DFT results

Rh2ZnB (space group R3m, #160)
functional: r²SCAN
ρλ figure of merit along the worst transport axis: 11.2 ×10⁻¹⁶ Ω m²

In13Sn3 (space group Amm2, #38)
functional: r²SCAN
ρλ figure of merit along the worst transport axis: 13.1 ×10⁻¹⁶ Ω m²